compound; space group; method; result
orthorhombic Ga3AuLa2; Fmmm; DFT-r2SCAN; resistivity times mean free path along worst axis 32.8 ×10⁻¹⁶ Ω m²
tetragonal AgY2O2; I4/mmm; DFT-r2SCAN; "quadrupole coupling size (O) 0.638 MHz; highest NQR line (O) 0.191 MHz"
TbAuIn; P-62m; DFT-r2SCAN; "field gradient Vzz (In) -6.47 ×10²¹ V/m²; field gradient's asymmetry (In) 0.42; quadrupole coupling size (In) 121 MHz; highest NQR line (In) 19.8 MHz"
rhombohedral Y8GeSe4S3; R-3m; DFT-r2SCAN; "field gradient Vzz (Ge) -0.12 ×10²¹ V/m²; field gradient's asymmetry (Ge) 0.00; quadrupole coupling size (Ge) 0.554 MHz; highest NQR line (Ge) 0.092 MHz; field gradient Vzz (S) -0.84 ×10²¹ V/m²; field gradient's asymmetry (S) 0.17"